Computed values

According to r2SCAN on HSE06 geometries, a Zn–In defect pair (ZnGa–InGa) in alpha-gallium nitride (charge 0, spin 1/2, about Cs symmetry, nucleus: Ga with 4 N at 1.93 to 1.96 Å, 5.04 Å from the atom with the most spin, mean of 2 alike) has a ⁶⁹Ga quadrupolar coupling constant C$_Q$ of -5.79 MHz and an integrated spin magnetization in the atom's Voronoi volume of 0.001 electrons.